At the r²SCAN on HSE06 geometries level, Au_Ga in zinc-blende gallium monoarsenide (charge +1, spin 3/2, about C3v symmetry, nucleus: As with 4 Ga at 2.45 to 2.46 Å, 6.21 Å from the atom with the most spin, mean of 3 alike) (remark: the ground state is unsure; the isotropic part lacks core polarization; in a test radical the isotropic part was over 25% off the all-electron value) shows a Fermi contact hyperfine constant of ⁷⁵As of 13.1 MHz and an axial hyperfine interaction parameter b for ⁷⁵As (where A∥ = a + 2b) of 4.54 MHz.